First-principles data

PET-OMAD-S (machine-learned potential) gives orthorhombic ordered Zr2AuZn0.25Hg0.75 [Immm] an atomic volume of 19.3 Å³/atom.
r2SCAN+D3(BJ)-ATM predicts that orthorhombic BiNO4 [Aem2] has an atomic volume of 13.3 Å³/atom.